Simulation summary

Compound, Space group, Case, Method, Remark, Result, lab value
YScGe2, Pmc21, -, DFT-PBEsol, -, formation enthalpy -0.91 eV/atom, -
2H-YCuO2, P63/mmc, -, DFT-HSE06, -, theoretical band gap Eg 3.96 eV, YCuO2 (phase not stated): optical gap 3.5 eV
ScHfRuCo(110) surface, F-43m, 4.4 Å thick film, DFT-PBEsol, -, electron work function 3.96 eV, -
stannite CZGeSe, -, "cobalt replacing germanium, 1 in every 4 substituted", DFT-HSE06, "doubtful: the moment doesn't fit the electron count, so bands are partly filled on this k-mesh", theoretical largest energy gap near the Fermi level 0.649 eV; theoretical gap between the highest occupied and lowest unoccupied levels 0.000 eV; total spin magnetic moment of the cell 2.75 μB; largest local magnetic moment (spin contribution) 2.411 μB, "undoped Cu2ZnGeSe4 (phase not stated): band gap 1.57 eV (300 K, direct, average or recommended value)"
TiSn3S4Se4, C2, "neutral Cu interstitial, 24-atom cell, from the pure elements", DFT (LDA), doubtful: it includes the strain energy of another functional's geometry, energy of formation -0.93 eV, -
Sr2ZnSeO6, Fm-3m, -, DFT-PBEsol, -, volume per atom 11.6 A^3/atom, -
Co2Pd2Ni, R3m, -, PET-OMat-S (machine-learned potential), -, K0 184 GPa, -
Fe13Ga3, Amm2, "germanium replacing gallium (next to 12 Fe and 2 Ga), 1 in every 6 substituted", DFT-PBEsol, -, ΔE_sub -0.07 eV, -
AgGaSTe(010) surface, Cc, 12.7 Å thick film, HISS, -, theoretical lowest direct bandgap 2.535 eV, -
Mg3La4Sc(110) surface, P4/mmm, 11.0 Å thick film, DFT-r2SCAN, -, surface energy per unit area 0.84 J/m2, -
FeNi6(100) surface, I4/mmm, 4.9 Å thick film, MACE-MPA-0 (machine-learned potential), -, surface energy per unit area 2.58 J/m2, -
MoSi2, Pnma, "(001) surface, 4.2 Å film", DFT (LDA), -, average DOS within approximately ±0.2 eV of the Fermi level 0.475 states/eV per atom, -
niobium diboride, P-3m1, "bismuth replacing niobium, 1 in every 18 substituted", PET-OMat-S (machine-learned potential), -, ΔE_sub 8.08 eV, -
CaGa2Al2(100) surface, P4/nmm, 8.6 Å thick film, WC, -, electron work function 3.94 eV, -
Ti4TaN4, I4/m, "(100) surface, 10.0 Å film", DFT-PBEsol, -, electron work function 3.04 eV, -
ScZrS, P4/nmm, -, TM, -, average DOS within approximately ±0.4 eV of the Fermi level 0.816 states/eV per atom, -
Ga4AlN2P3, R3m, "(11-20) surface, 5.4 Å film", HSE12s, doubtful: this k-mesh is coarse for a metal, E_vac − E_CBM 4.26 eV, -
IrSnSe4, C2/m, -, rVV10, -, formation enthalpy -0.28 eV/atom, -
Zr4Co7Ge6, Im-3m, "tin replacing germanium, 1 in every 12 substituted", HSEsol, -, average DOS within approximately ±0.4 eV of the Fermi level 0.408 states/eV per atom, -
B20 ruthenium monosilicide, -, "rhenium replacing ruthenium, 1 in every 16 substituted", DFT-HSE06, doubtful: it includes the strain energy of another functional's geometry, ΔE_sub 1.31 eV, -
CoPtNiSi3, R3m, "neutral silicon vacancy defect (next to 1 Co, 3 Ni, 3 Pt and 3 Si), 24-atom supercell, referenced to the pure elements", mBEEF, doubtful: it includes the strain energy of another functional's geometry, energy of formation 2.17 eV, -
TaSn2(0001) surface, P6222, 12.3 Å thick film, DFT-PBEsol, -, average DOS within approximately ±0.2 eV of the Fermi level 0.907 states/eV per atom, -
ordered Ge0.25Si0.75(100) surface, Pmmn, "5.8 Å slab, dangling bonds saturated with H", DFT-r2SCAN, -, ionization potential 4.94 eV, -
MnB2GeO6, R-3, "neutral manganese vacancy defect, 40 atoms per supercell", TASK, -, total spin magnetic moment of the cell 13 μB; largest local magnetic moment (spin contribution) 4.253 μB, -